Calculated properties

| Compound | Case | Functional | Remark | Initial-state O 1s binding energy relative to the average for oxygen in the defect-free film [eV] | Initial-state contribution to the O 1s binding energy shift, referenced to the same atom with no defect present [eV] |
|---|---|---|---|---|---|
| amorphous InGaZnO4 (cooled at 3 K/ps) | O atom (bonded to 1 In, 1 Ga and 1 Zn; 3.91 Å from the defect) (the higher in shift of 2 such) at an O vacancy (charge +2; the missing O was bonded to 2 In and 1 Zn; nearest metals In at 2.2 Å, Zn at 2.5 Å, Ga at 2.9 Å, In at 3.4 Å and Zn at 3.5 Å) | r2SCAN meta-GGA | not checked against measurements; a learned potential made the glass; without the cell's charged background, about 0.2 eV higher per unit of positive charge; with the core hole its sign may differ | -0.17 | -0.07 |